Calculations on Ge-doped InAlP₂ (P-4m2, 3.12% of Al sites substituted, 3.4×10²⁰ cm⁻³) (neutral dopants arranged periodically in an ordered alloy, fixed undoped r2SCAN cell, without spin-orbit interaction) with r²SCAN (remark: not checked against measurements) yield a VBM energy of the doped crystal relative to the pristine VBM, after alignment at the host cores of -0.007 eV, a retained spectral weight at the valence band maximum (VBM) of 100 %, a Ge contribution to the valence band maximum of 0.2 %, a VBM spin splitting (minority − majority) of 0.007 eV, a shift of the conduction band minimum on doping, referenced to the host atomic cores of -0.010 eV and a band-unfolding weight of the CBM state of 100 %.